crystal, space group, method, result
RuRhPt2, P4/mmm, r2SCAN meta-GGA, elastic stiffness coefficient c13 229.2 GPa; elastic stiffness coefficient c33 419.1 GPa; elastic stiffness coefficient c44 168.6 GPa; ν_VRH 0.301; longitudinal wave velocity of the polycrystalline aggregate 5.254 km/s; aggregate shear-wave velocity VS 2.802 km/s
RbNa2BiBr6, R3, DFT (PBEsol), elastic stiffness coefficient c13 10.49 GPa; elastic stiffness coefficient c33 19.70 GPa; elastic stiffness coefficient c44 5.91 GPa; ν_VRH 0.348; longitudinal wave velocity of the polycrystalline aggregate 2.272 km/s; aggregate shear-wave velocity VS 1.097 km/s
CaAg2Se2, P-3m1, DFT (PBEsol), elastic stiffness coefficient c13 42.49 GPa; elastic stiffness coefficient c33 89.56 GPa; elastic stiffness coefficient c44 25.60 GPa; ν_VRH 0.324; longitudinal wave velocity of the polycrystalline aggregate 3.876 km/s; aggregate shear-wave velocity VS 1.977 km/s
LaAuGe2, "R-3m, no. 166", DFT (PBEsol), elastic stiffness coefficient c13 68.99 GPa; elastic stiffness coefficient c33 106.0 GPa; elastic stiffness coefficient c44 43.79 GPa; ρ × λ (directional average) 31.47 10⁻¹⁶ Ω m²; basal-plane resistivity scaling figure of merit (ρ0λ) 28.87 10⁻¹⁶ Ω m²; (ρλ)_c 38.39 10⁻¹⁶ Ω m²
La2AsTe, P4/mmm, HISS, elastic stiffness coefficient c13 19.40 GPa; elastic stiffness coefficient c33 164.2 GPa; elastic stiffness coefficient c44 24.65 GPa; ν_VRH 0.259; longitudinal wave velocity of the polycrystalline aggregate 4.356 km/s; aggregate shear-wave velocity VS 2.483 km/s
Ca3Zn3BiP2H3, "R3, no. 146", DFT (PBEsol), elastic stiffness coefficient c13 26.79 GPa; elastic stiffness coefficient c33 68.44 GPa; elastic stiffness coefficient c44 37.31 GPa; ν_VRH 0.232; longitudinal wave velocity of the polycrystalline aggregate 4.657 km/s; aggregate shear-wave velocity VS 2.752 km/s
Ba5Bi2OS, P4/mmm, DFT (PBEsol), elastic stiffness coefficient c13 20.37 GPa; elastic stiffness coefficient c33 70.31 GPa; elastic stiffness coefficient c44 17.59 GPa; ν_VRH 0.258; longitudinal wave velocity of the polycrystalline aggregate 3.314 km/s; aggregate shear-wave velocity VS 1.894 km/s
ZrNbC2, "R3m, no. 160", DFT (PBEsol), elastic stiffness coefficient c13 143.4 GPa; elastic stiffness coefficient c33 571.0 GPa; elastic stiffness coefficient c44 58.48 GPa; ν_VRH 0.316; longitudinal wave velocity of the polycrystalline aggregate 7.511 km/s; aggregate shear-wave velocity VS 3.895 km/s
MoIr2Cu, I4/mmm, r2SCAN meta-GGA, elastic stiffness coefficient c13 249.3 GPa; elastic stiffness coefficient c33 442.8 GPa; elastic stiffness coefficient c44 151.1 GPa; ν_VRH 0.317; longitudinal wave velocity of the polycrystalline aggregate 5.396 km/s; aggregate shear-wave velocity VS 2.795 km/s
ScCd2, "P6/mmm, no. 191", HSE12s, elastic stiffness coefficient c13 36.82 GPa; elastic stiffness coefficient c33 97.76 GPa; elastic stiffness coefficient c44 32.76 GPa; ν_VRH 0.258; longitudinal wave velocity of the polycrystalline aggregate 4.142 km/s; aggregate shear-wave velocity VS 2.366 km/s
CsRbCd2P2, "P4mm, no. 99", DFT (PBEsol), elastic stiffness coefficient c13 12.91 GPa; elastic stiffness coefficient c33 26.07 GPa; elastic stiffness coefficient c44 11.26 GPa; ν_VRH 0.229; longitudinal wave velocity of the polycrystalline aggregate 2.981 km/s; aggregate shear-wave velocity VS 1.768 km/s
NbCu, "P4/mmm, no. 123", DFT (PBEsol), elastic stiffness coefficient c13 144.5 GPa; elastic stiffness coefficient c33 257.7 GPa; elastic stiffness coefficient c44 114.1 GPa; ν_VRH 0.352; longitudinal wave velocity of the polycrystalline aggregate 5.392 km/s; aggregate shear-wave velocity VS 2.577 km/s
SnGe4SiN8, "R3m, no. 160", DFT (PBEsol), elastic stiffness coefficient c13 94.20 GPa; elastic stiffness coefficient c33 495.9 GPa; elastic stiffness coefficient c44 148.6 GPa; ν_VRH 0.216; Vickers hardness (empirical model) 24.46 GPa; longitudinal wave velocity of the polycrystalline aggregate 8.368 km/s
SrZnO2, P3121, DFT (PBEsol), elastic stiffness coefficient c13 73.89 GPa; elastic stiffness coefficient c33 131.9 GPa; elastic stiffness coefficient c44 32.52 GPa; ν_VRH 0.362; longitudinal wave velocity of the polycrystalline aggregate 5.251 km/s; aggregate shear-wave velocity VS 2.439 km/s
KZnSH, "R-3m, no. 166", DFT (PBEsol), elastic stiffness coefficient c13 22.71 GPa; elastic stiffness coefficient c33 51.94 GPa; elastic stiffness coefficient c44 26.42 GPa; ν_VRH 0.253; longitudinal wave velocity of the polycrystalline aggregate 4.800 km/s; aggregate shear-wave velocity VS 2.759 km/s
Ba2AgP, "R-3m, no. 166", DFT-LDA, elastic stiffness coefficient c13 22.80 GPa; elastic stiffness coefficient c33 35.31 GPa; elastic stiffness coefficient c44 20.27 GPa; ν_VRH 0.294; longitudinal wave velocity of the polycrystalline aggregate 3.090 km/s; aggregate shear-wave velocity VS 1.669 km/s